A substitutional silicon impurity at the gallium site (2-fold site) in FeGa5 [I4/mcm, tetragonal] (1 in 20) was studied in hybrid DFT (HSE06), where its density of states within about 0.4 eV of the Fermi energy equals 0.288 states/eV per atom, its spin polarization near the Fermi level equals -26.98 % and its maximum spin magnetic moment on a single atom equals 2.623 Bohr magnetons.

A substitutional zinc impurity at the nickel site (6-fold site) in CaCu5-type LaNi5 [P6/mmm, hexagonal] (3.33% Zn) was studied in DFT-PBEsol (remark: doubtful: the average over energy may be far from the value at the Fermi level itself, and can even change the other way), where its density of states within about 0.4 eV of the Fermi energy equals 1.146 states/eV per atom.

Within DFT (r2SCAN), tantalum on a lattice site in alpha-Al (3.7% Ta) is found to have a density of states within about 0.4 eV of the Fermi energy of 0.406 states/eV per atom.

CrPt4PdP [P4/mmm, tetragonal] was studied in DFT-PBEsol, where its density of states within about 0.4 eV of the Fermi energy equals 0.707 states/eV per atom, its spin polarization near the Fermi level equals 74.08 % and its maximum spin magnetic moment on a single atom equals 3.030 Bohr magnetons.